crystal, symmetry, case, functional, result
Fe₂₃B₆ (010), Cmmm, -, DFT (r2SCAN), surface energy 2.60 J/m^2
Ir₂OsMo (001), Cmcm, -, RPBE, E_ads(N) from RPBE -0.65 eV; E_ads(O) from RPBE -0.44 eV; ΔE_N* − ΔE_O* (RPBE) -0.21 eV
GaRu₃, C2/m, -, DFT-LDA, ρ 11.74 g/cm^3; energy relative to competing phases 84 meV per atom; N(EF) 0.86 per eV per atom
RaCu2ThS4, P21, (001) surface, DFT (r2SCAN), E_vac − E_VBM 3.15 eV